The reaction Fe(CO)5 → Fe(CO)4* + CO (neutral ligand's displacement) on hydroxylated α-cristobalite SiO$_2$(101) with 4.9 single silanols per nm² (1.63 nm² cell) was studied in ωB97M-V//r2SCAN+rVV10 (remark: not checked against measurements), where its activation barrier (from the adsorbed state) equals 1.65 eV, its transition-state energy (relative to the separated reactants) equals 1.10 eV, its reverse barrier (from the adsorbed products) equals 0.59 eV and its overall barrier (largest rise from any state to a later one, desorption included) equals 1.65 eV.
Within rev-vdW-DF2//r2SCAN+rVV10, the etch step (*N)Si(OH)3 + H2O(g) → *NH + Si(OH)4(g) (H2O breaking the last Si-N back bond, with a neighbouring group of the surface as the proton's relay; once the site has reacted with 2 H2O) on β-Si$_3$N$_4$(0001) with 6.0 × 10¹⁴ OH/cm² and 6.0 × 10¹⁴ NH/cm² (1.50 nm² cell) (remark: r2SCAN+rVV10 missed its lab check on barriers; the reference surface relaxed to a lower form; the surface is metastable, as it has a lower form) is found to have an activation barrier (from the adsorbed state) of 1.65 eV, a transition-state energy (relative to the separated reactants) of 1.02 eV and a reverse barrier (from the adsorbed products) of 1.71 eV.